DFT results

| compound | space group | method | result |
|---|---|---|---|
| TiRuS3 | Pna21 | r2SCAN+rVV10 | D_calc 4.99 g/cm³; formation energy with respect to competing phases 97 meV per atom; E_coh 5.24 eV atom⁻¹ |
| Co2AlS4 | Fd-3m | PBEsol | shear elastic modulus 54 GPa; Young's modulus 141 GPa |